Simulation summary

crystal, symmetry, case, experimental value, functional, result
NaBH4, P42/nmc, "(001) surface, 14.5 Å film", -, LDA, ionization energy 6.86 eV
Co2CuAl, -, "film, in (001) orientation,, ≈8-Å-thick layer with the outermost Al substituted by Ti, indices in the ordered crystal's lattice basis", -, PBEsol, mean distance to the nearest neighbour 2.388 Å; height between the outermost atoms 6.631 Å; distance from a replaced site to the nearest atom of the rest of the film 2.331 Å
Mg3Zn3S5Se, "P3m1, No. 156", "Sb dopant on a Zn site (site 1 of 3), 1 out of 12", -, RPBE, largest spin moment on one atom 0.550 μB
stishovite (SiO2), -, at a (001) biaxial strain of +1.5%, "unstrained SiO2 (stishovite, P42/mnm): a = 4.18 Å (296 K, X-ray diffraction)", PBEsol, lattice constant a 4.257 Å; lattice constant c 2.664 Å